First-principles data

At the G0W0 from r2SCAN level, TiSi(P2O7)2 in P-3 shows a bandgap calculated with G0W0 of 6.27 eV.

At the G0W0 from r2SCAN level, rhombohedral K6MgTa2(PO4)6 in R-3 shows a bandgap calculated with G0W0 of 7.01 eV.

At the G0W0 from r2SCAN level, tetragonal NaPrTe2 in I41/amd (remark: 4f levels left out) shows a bandgap calculated with G0W0 of 2.21 eV.

According to G0W0 from r2SCAN, tetragonal LiBa3TeF5 in P4/nmm has a bandgap calculated with G0W0 of 4.61 eV.